Within r2SCAN+rVV10, Sn-doped tetragonal Hf0.5Zr0.5O2 (P42/nmc) with 12.5% of the cation sites substituted (cell and ions relaxed to zero stress, single Hf14Zr14Sn4O64 SQS cell) is found to have a mean Z* of Sn of 4.39 e, a mean Z* of Hf of 5.27 e, a mean Z* of Zr of 5.35 e and a mean Z* of O of -2.60 e.